Calculated properties

Q: What does r2SCAN give for Na3NpO4 (space group Fmmm)?
A: The net spin moment of the cell is 8 μB and the largest spin moment on one atom is 2.280 μB.

Task: estimate the OFR2 result for P substituting for O (site 10 of 10) in BaTa6O16 (space group Amm2) (3.12% P).
Answer: net spin moment of the cell 1 μB and largest spin moment on one atom 0.365 μB

Q: What does PBEsol+SOC give for Al_Ta in ditantalum pentoxide (Ta2O5) (space group Pmmn) (25% Al-doped)?
A: The net spin moment of the cell is 2 μB, the largest spin moment on one atom is 0.841 μB and the largest orbital moment on one atom, in size is 0.003 μB.

Q: What does LDA give for Va_P^{0} (next to 4 Al) in GaAl3P4 (space group Amm2) (32-site supercell)?
A: The net spin moment of the cell is 0.904 μB and the largest spin moment on one atom is 0.066 μB.